DFT results

We ran r2SCAN on orthorhombic PtBa2H4 (No. 57) and found that its net magnetization is 0.00 μ_B/atom.